DFT results

1. tetragonal CdCs₂GeSe₄ (space group I4̄2m, tetragonal): HSE06+D3 calculated bandgap 2.76 eV
2. Na2W2O7 (space group Cmce): an optimally tuned hybrid with spin-orbit coupling calculated bandgap 6.51 eV
3. tetragonal BeCu₂GeS₄ (space group I4̄, tetragonal): hybrid DFT (HSE06) calculated bandgap 2.20 eV
4. cubic OsWSi (space group F4̄3m, cubic): hybrid DFT (HSE06) calculated bandgap 0.00 eV
5. AgTaO3 (space group R-3c): r2SCANh calculated bandgap 3.21 eV
6. orthorhombic Sn₃GeSe₄ (space group Pmc2₁, orthorhombic): hybrid DFT (HSE06) calculated bandgap 1.15 eV
7. Ba4O3 (space group R-3m): r2SCAN+rVV10 calculated bandgap 0.00 eV
8. In3BiSe (space group P21/m): HSE06 with spin-orbit coupling calculated bandgap 0.00 eV